At the r2SCAN+rVV10 on rev-vdW-DF2 geometries level, an ordered monolayer of the silanetriol C11H26O3Si (O-H* + R-Si(OH)3 → O-Si(OH)2R* + H2O, R = undecyl) on hydroxylated α-Al2O3(0001), with 15.3 bridging OH per nm² (5.11 molecules per nm², 1 per cell) (remark: not checked against measurements; the silanes aren't cross-linked) shows a ΔE_rxn per molecule (vs uncoated surface + gas, negative if favourable) of -0.82 eV.